Within optPBE-vdW, Sc on the Ta site (ScTa) (next to 12 Co) in Ta₃RhCo₈ [No. 10] (1 out of 6) (remark: doubtful: it includes the strain energy of another functional's geometry) is found to have a substitution energy of 0.51 eV.

Sb on the As site (SbAs) (4-fold site) in Ca₂TiRh₄As₃ [No. 115] (1 out of 9) was studied in HSE, where its substitution energy equals 0.36 eV.

Within GGA-PBEsol, Pb on the Sn site (PbSn) (site 1 of 2) in InSn₃Te₄ [No. 123] (1 out of 12) is found to have a substitution energy of -0.12 eV.

Within GGA-PBEsol, Cd on the Hg site (CdHg) (site 2 of 3) in Hg₃Zn₂Se₅ [No. 8] (1 out of 9) is found to have a substitution energy of -0.71 eV.

Within LAK, In on the Bi site (InBi) (site 1 of 2) in Ca₈Bi₅S [No. 82] (1 out of 10) (remark: doubtful: it includes the strain energy of another functional's geometry) is found to have a substitution energy of 1.21 eV.

La on the Ca site (LaCa) in Cs₂Ca₂PAs [No. 99] (1 out of 8) was studied in optB88-vdW (remark: doubtful: it includes the strain energy of another functional's geometry), where its substitution energy equals 0.90 eV.

H on the O site (HO) in cubic Sc₂O₃ (1 out of 24) was studied in MACE-MPA-0 (machine-learned potential), where its substitution energy equals 4.92 eV.

Ga on the Al site (GaAl) (next to 11 Al and 1 Ge) in Al₈Ge [No. 139] (1 out of 24) was studied in PBEsol+D3(BJ) (remark: doubtful: it includes the strain energy of another functional's geometry), where its substitution energy equals 0.04 eV.

Au substituting for Co in CoNiCuSi [F-43m] (1 in 8) was studied in GGA-PBEsol (remark: doubtful), where its substitution energy equals 1.47 eV.

Within HSE, In substituting for Al in Sc3CoAl3Sn2 [P31m] (1 in 9) is found to have a substitution energy of 0.62 eV.

Sc on the W site (ScW) in W₂C [No. 162] (1 out of 18) was studied in GGA-PBEsol, where its substitution energy equals -1.49 eV.

Within PET-OMAD-S (machine-learned potential), Mg substituting for Zn in BaZn3P3 [Pm-3n] (1 in 12) is found to have a substitution energy of -0.24 eV.